Simulation summary

PW91 predicts that the (1 0 0) facet of WOS (space group #65) (13.8 Å slab) has a density of states within about 0.2 eV of the Fermi level of 0.623 states/eV per atom.
MACE-MPA-0 (machine-learned potential) gives Au3Ag2Eu (space group #191) a formation energy of -0.35 eV/atom.
revPBE gives the (0 1 0) facet of Hf3CN2 (space group #71) (9.1 Å slab) a density of states within about 0.2 eV of the Fermi level of 0.222 states/eV per atom.
rev-vdW-DF2 predicts that a sheet of SnSb2Te4 (space group R-3m) (1 layer) (remark: doubtful) has a cleavage energy of 0.37 J/m2.
DFT-PBEsol predicts that the (0 0 1) facet of PdCoSi2 (space group #4) (13.8 Å slab) has a surface energy of 1.48 J/m2.
DFT-HSE06 gives SnSi6C (space group P1) a calculated widest gap near the Fermi level of 0.203 eV and a calculated gap between filled and empty levels of 0.203 eV.
DFT-PBEsol gives KLaTa2O6 (space group Cmmm) a density of states within about 0.4 eV of the Fermi level of 0.287 states/eV per atom.
MS2 predicts that the (1 0 0) facet of AlGa2As2Sb (space group #119) (4.2 Å slab) (remark: doubtful: it includes the strain energy of another functional's geometry) has a surface energy of 0.58 J/m2.